Simulation summary

Compound & Space group & Method & V/N [Å³/atom] \\
\hline
cubic NaZnP & #216 & DFT (r2SCAN) & 18.7 \\